DFT results

| formula | symmetry | theory | remark | net magnetization [μ_B/atom] |
|---|---|---|---|---|
| EuSF | P4/nmm | r2SCAN meta-GGA | the magnetic order is undecided | 2.00 |
| HgCd2Cl6 | C2/m | r²SCAN+D4 | - | 0.00 |
| BaAuSi | P63/mmc | DFT (PBE) | - | 0.00 |
| Ca26AgS27 | I4/mmm | r2SCAN meta-GGA | the magnetic order is undecided | 0.02 |
| CaIrSi | P213 | r2SCAN meta-GGA | - | 0.00 |
| Tb2Rh3Ge5 | Ibam | r2SCAN meta-GGA | 4f moments left out; the magnetic order is undecided | 0.01 |
| Sr2HfCo4Si4 | I4/mmm | r2SCAN meta-GGA | - | 0.00 |
| Na4Lu3ScO8 | C2 | r2SCAN meta-GGA | - | 0.00 |